| crystal | space group | method | result |
|---|---|---|---|
| Li2Ti6O13 (lithium hexatitanate) | C2/m | DFT-r2SCAN | nearest neighbours (Ti–O) 1.77 Å; nearest neighbours (Li–O) 1.86 Å |
| Sr3IrCu | Pmmn | DFT-r2SCAN | electrons per atom (filled shells, Ir 5d) 8.8; band centre from the Fermi level (filled shells, Ir 5d) -1.71 eV; electrons per atom (filled shells, Cu 3d) 9.9; band centre from the Fermi level (filled shells, Cu 3d) -2.77 eV |
| Rh3Ir | I4/mmm | DFT-r2SCAN | formation energy 0.0 eV/atom |
| SrMoMnP2 | I-4m2 | DFT-r2SCAN | absorption of a small sphere in water (400 to 700 nm) 17 μm²/μm³; absorption of a small sphere in water (700 to 1350 nm) 7.5 μm²/μm³ |
| Co3Hf2Si5 | Cmc21 | DFT-r2SCAN | states at Fermi level with spin-orbit coupling 0.27 per eV per atom; cohesive energy with spin-orbit coupling 5.53 eV/atom |
| BaO11V6 | Cmcm | r²SCAN+U | elastic constant (C11) 343 GPa; elastic constant (C12) 163 GPa; elastic constant (C13) 107 GPa; elastic constant (C22) 313 GPa; elastic constant (C23) 115 GPa; elastic constant (C33) 285 GPa |
| Sr2Al2Ge3 | C2/m | DFT-r2SCAN | elastic constant (C46) -4.0 GPa |
| LaPdSi3 | P2/m | DFT-r2SCAN | resistivity times mean free path along worst axis 51.0 ×10⁻¹⁶ Ω m² |
| Rb3Sb2Br9 | P21/c | r²SCAN+rVV10 | energy above hull 0.0 meV/atom; cohesive energy 2.82 eV/atom; density 4.08 g/cm³; formation energy with spin-orbit coupling -1.282 eV/atom |
| B4FeZr | Cmmm | DFT-r2SCAN | largest spin moment within a sphere 1.39 μB |
| K3LaSb2Te6 | C2/m | r²SCAN+rVV10 | formation energy -1.0 eV/atom |
| MgRh2IrO6 | R3 | DFT-r2SCAN | mean Bader basin volume (Mg) 4.6 Å³; mean Bader basin volume (Rh) 11.9 Å³; mean Bader basin volume (Ir) 12.0 Å³; mean Bader basin volume (O) 10.8 Å³ |
| C12H17PS | P1 | r²SCAN+rVV10 | electron effective mass 12.00 m_e |
| AuGaTe4 | C2/m | r²SCAN+rVV10 | interband ε2 (0.5 eV) 73; interband ε2 (0.75 eV) 55; interband ε2 (1 eV) 42; interband ε2 (1.25 eV) 39; interband ε2 (1.5 eV) 30; interband ε2 (2 eV) 26 |
| Tl2CeAg2Se4 | C2/m | r²SCAN+rVV10 | field gradient Vzz (Tl) -4.00 ×10²¹ V/m²; field gradient's asymmetry (Tl) 0.18; field gradient Vzz (Ag) 0.60 ×10²¹ V/m²; field gradient's asymmetry (Ag) 0.81 |
| Cs2Te6UY2 | C2/m | DFT-HSE06 | calculated band gap 1.7 eV |